compound  system  method  remark  initial-state Ga 1s core-level binding energy shift relative to the Ga average in the defect-free film [eV]  initial-state chemical shift of the Ga 1s XPS binding energy from the same atom's defect-free value [eV]
non-crystalline InGaZnO4 formed by cooling at 3 kelvin per picosecond  Ga atom (with a share of the trapped electrons; neighbours O at 1.88, 1.93 and 1.96 Å; nearest metal Zn at 2.66 Å; 1.68 Å from the defect) at an O vacancy (charge 0; the missing O was bonded to 1 Ga and 2 Zn; nearest metals Zn at 1.5 Å, Ga at 1.7 Å, Zn at 1.9 Å, Zn at 3.2 Å and Zn at 3.5 Å)  r2SCAN  not checked against measurements; a learned potential made the glass; with the core hole its sign may differ  -0.10  0.17
amorphous In-Ga oxide (In:Ga = 1:1)  Ga atom (bonded to 4 O; 2.54 Å from the defect) at an O vacancy (charge +2; the missing O was bonded to 2 In and 1 Ga; nearest metals In at 2.1 Å, Ga at 2.5 Å, In at 2.6 Å, In at 3.2 Å and In at 3.3 Å)  r2SCAN  not checked against measurements; a learned potential made the glass; includes a lasting rearrangement of the glass; without the cell's charged background, about 0.2 eV higher per unit of positive charge; with the core hole its sign may differ  -0.20  0.12
amorphous In-Ga oxide (In:Ga = 1:2)  Ga atom (bonded to 4 O and 1 H; to 5 O without the defect; 1.80 Å from the defect) at an O vacancy holding one H (charge -1; as H on metal; the missing O was bonded to 4 Ga; nearest metals Ga at 1.7 Å, Ga at 2.0 Å, Ga at 2.2 Å, Ga at 2.2 Å and Ga at 3.3 Å)  r2SCAN  not checked against measurements; a learned potential made the glass; it may ionize in a larger cell; metals trap two of the electrons, and in HSE06 such forms are almost never as stable as charge +1; without the cell's charged background, about 0.2 eV higher per unit of positive charge; with the core hole its sign may differ  0.58  0.52
amorphous InGaZnO_x (In/Ga/Zn molar ratio 4/1/1)  Ga atom (bonded to 5 O; 2.22 Å from the defect) at an O vacancy (charge +2; the missing O was bonded to 2 In and 2 Ga; nearest metals Ga at 2.2 Å, In at 2.3 Å, In at 2.5 Å, Ga at 2.8 Å and Zn at 3.3 Å)  r2SCAN  not checked against measurements; a learned potential made the glass; includes a lasting rearrangement of the glass; without the cell's charged background, about 0.2 eV higher per unit of positive charge; with the core hole its sign may differ  0.32  0.34
amorphous InGaZnO_x (In/Ga/Zn molar ratio 2/1/1)  Ga atom (bonded to 4 O; 3.90 Å from the defect) at interstitial H (charge -1; as H on metal; nearest metals Zn at 1.6 Å, Zn at 1.7 Å, In at 2.6 Å, Ga at 2.9 Å and Zn at 3.2 Å)  r2SCAN  not checked against measurements; a learned potential made the glass; usually not the lowest form at this charge; includes a lasting rearrangement of the glass; without the cell's charged background, about 0.2 eV higher per unit of positive charge; with the core hole its sign may differ  -0.48  -0.24
amorphous InGaZnO_x (In/Ga/Zn molar ratio 3/2/1)  Ga atom (bonded to 4 O; 3.77 Å from the defect) at an O vacancy holding two H (charge +2; as one H on metal and a hydroxyl; the missing O was bonded to 2 In and 1 Zn; nearest metals In at 1.9 Å, Zn at 2.3 Å, In at 2.6 Å, Ga at 2.9 Å and Ga at 3.3 Å)  r2SCAN  not checked against measurements; a learned potential made the glass; without the cell's charged background, about 0.2 eV higher per unit of positive charge; with the core hole its sign may differ  0.28  0.10
amorphous In-Ga-Zn oxide (In:Ga:Zn = 3:1:1)  Ga atom (bonded to 5 O; 3.00 Å from the defect) at interstitial H (charge -1; as a hydroxyl; nearest metals In at 2.7 Å, In at 2.7 Å, In at 2.9 Å, In at 3.0 Å and Ga at 3.0 Å)  r2SCAN  not checked against measurements; a learned potential made the glass; metals trap two of the electrons, and in HSE06 such forms are almost never as stable as charge +1; without the cell's charged background, about 0.2 eV higher per unit of positive charge; with the core hole its sign may differ  -0.14  0.11
amorphous In-Ga-Zn oxide (In:Ga:Zn = 1:3:6)  Ga atom (with a share of the trapped electrons; neighbours O at 1.89, 1.95 and 2.02 Å; nearest metal Zn at 2.52 Å; 1.55 Å from the defect) at an O vacancy (charge 0; the missing O was bonded to 1 Ga and 3 Zn; nearest metals Zn at 1.5 Å, Ga at 1.5 Å, Zn at 2.0 Å, Zn at 2.3 Å and Zn at 3.4 Å)  r2SCAN  not checked against measurements; a learned potential made the glass; with the core hole its sign may differ  0.39  0.08
amorphous InGaZnO_x (In/Ga/Zn molar ratio 1/2/1)  Ga atom (bonded to 4 O; 2.99 Å from the defect) at an O vacancy holding one H (charge +1; as H on metal; the missing O was bonded to 1 In, 2 Ga and 1 Zn; nearest metals Zn at 1.9 Å, In at 2.0 Å, Ga at 2.4 Å, Ga at 2.9 Å and Ga at 3.2 Å)  r2SCAN  not checked against measurements; a learned potential made the glass; includes a lasting rearrangement of the glass; without the cell's charged background, about 0.2 eV higher per unit of positive charge; with the core hole its sign may differ  -0.21  -0.02
amorphous gallium zinc oxide with an atomic Ga:Zn ratio of 2:1  Ga atom (bonded to 4 O; to 5 O without the defect; 2.30 Å from the defect) at an O vacancy holding one H (charge -1; as H on metal; the missing O was bonded to 3 Ga; nearest metals Ga at 1.9 Å, Ga at 1.9 Å, Ga at 2.3 Å, Zn at 3.2 Å and Ga at 3.3 Å)  r2SCAN  not checked against measurements; a learned potential made the glass; metals trap two of the electrons, and in HSE06 such forms are almost never as stable as charge +1; without the cell's charged background, about 0.2 eV higher per unit of positive charge; with the core hole its sign may differ  0.44  0.46
amorphous InGaZnO_x (In/Ga/Zn molar ratio 4/2/3)  Ga atom (bonded to 4 O; 2.52 Å from the defect) at an O vacancy (charge +2; the missing O was bonded to 2 In, 1 Ga and 1 Zn; nearest metals Zn at 1.8 Å, Ga at 2.5 Å, In at 2.6 Å, In at 2.7 Å and Zn at 3.5 Å)  r2SCAN  not checked against measurements; a learned potential made the glass; the structure isn't a minimum in HSE06; without the cell's charged background, about 0.2 eV higher per unit of positive charge; with the core hole its sign may differ  -0.07  0.29
amorphous indium gallium oxide with an atomic In:Ga ratio of 3:1  Ga atom (bonded to 5 O; 3.22 Å from the defect) at an O vacancy (charge 0; the missing O was bonded to 1 In and 2 Ga; nearest metals Ga at 2.0 Å, In at 2.0 Å, Ga at 2.7 Å, Ga at 3.2 Å and In at 3.5 Å)  r2SCAN  not checked against measurements; a learned potential made the glass; with the core hole its sign may differ  -0.23  -0.02
amorphous gallium zinc oxide with an atomic Ga:Zn ratio of 1:2  Ga atom (bonded to 4 O; 3.57 Å from the defect) at interstitial H (charge -1; as H on metal; nearest metals Zn at 1.6 Å, Zn at 1.7 Å, Zn at 2.9 Å, Ga at 3.0 Å and Zn at 3.2 Å)  r2SCAN  not checked against measurements; a learned potential made the glass; usually not the lowest form at this charge; without the cell's charged background, about 0.2 eV higher per unit of positive charge; with the core hole its sign may differ  -0.06  0.06
amorphous InGaZnO_x (In/Ga/Zn molar ratio 1/1/2)  Ga atom (bonded to 4 O; 3.60 Å from the defect) at interstitial H (charge -1; as a hydroxyl; nearest metals Ga at 2.4 Å, In at 2.6 Å, Zn at 2.9 Å, Ga at 3.1 Å and Ga at 3.3 Å)  r2SCAN  not checked against measurements; a learned potential made the glass; metals trap two of the electrons, and in HSE06 such forms are almost never as stable as charge +1; includes a lasting rearrangement of the glass; without the cell's charged background, about 0.2 eV higher per unit of positive charge; with the core hole its sign may differ  0.46  -0.02
amorphous InGaZnO_x (In/Ga/Zn molar ratio 1/4/1)  Ga atom (bonded to 4 O; 3.32 Å from the defect) at an O vacancy (charge 0; the missing O was bonded to 1 In and 2 Ga; nearest metals Ga at 1.6 Å, Ga at 1.7 Å, In at 2.0 Å, Ga at 3.0 Å and Ga at 3.3 Å)  r2SCAN  not checked against measurements; a learned potential made the glass; with the core hole its sign may differ  0.11  -0.01
Ga2O3 (amorphous)  Ga atom (bonded to 4 O; 3.22 Å from the defect) at an O vacancy (charge 0; the missing O was bonded to 3 Ga; nearest metals Ga at 1.3 Å, Ga at 1.8 Å, Ga at 1.9 Å, Ga at 3.2 Å and Ga at 3.4 Å)  r2SCAN  not checked against measurements; a learned potential made the glass; includes a lasting rearrangement of the glass; with the core hole its sign may differ  0.28  -0.24
amorphous InGaZnO_x (In/Ga/Zn molar ratio 2/2/1)  Ga atom (neighbours O at 1.89, 1.97, 1.99, 2.06 and 2.07 Å; H at 1.78 Å; nearest metal In at 3.10 Å; 1.78 Å from the defect) at interstitial H (charge -1; as H on metal; nearest metals Ga at 1.8 Å, In at 2.0 Å, In at 2.7 Å, In at 3.0 Å and Ga at 3.0 Å)  r2SCAN  not checked against measurements; a learned potential made the glass; usually not the lowest form at this charge; without the cell's charged background, about 0.2 eV higher per unit of positive charge; with the core hole its sign may differ  -0.20  -0.40
amorphous indium gallium oxide with an atomic In:Ga ratio of 2:1  Ga atom (bonded to 4 O; 3.48 Å from the defect) at interstitial H (charge -1; as H on metal; nearest metals In at 1.8 Å, In at 2.2 Å, Ga at 2.3 Å, In at 2.6 Å and Ga at 3.5 Å)  r2SCAN  not checked against measurements; a learned potential made the glass; usually not the lowest form at this charge; without the cell's charged background, about 0.2 eV higher per unit of positive charge; with the core hole its sign may differ  0.15  -0.13
amorphous gallium zinc oxide with an atomic Ga:Zn ratio of 1:1  Ga atom (bonded to 4 O; 3.87 Å from the defect) at interstitial H (charge -1; as H on metal; nearest metals Zn at 1.6 Å, Ga at 2.2 Å, Ga at 2.4 Å, Ga at 2.9 Å and Ga at 3.0 Å)  r2SCAN  not checked against measurements; a learned potential made the glass; usually not the lowest form at this charge; without the cell's charged background, about 0.2 eV higher per unit of positive charge; with the core hole its sign may differ  0.04  0.00
amorphous indium gallium oxide with an atomic In:Ga ratio of 1:5  Ga atom (bonded to 4 O; to 5 O without the defect; 2.48 Å from the defect) at interstitial H (charge -1; as H on metal; nearest metals Ga at 1.5 Å, Ga at 2.5 Å, In at 2.5 Å, Ga at 3.0 Å and Ga at 3.2 Å)  r2SCAN  not checked against measurements; a learned potential made the glass; usually not the lowest form at this charge; includes a lasting rearrangement of the glass; without the cell's charged background, about 0.2 eV higher per unit of positive charge; with the core hole its sign may differ  -0.17  -0.21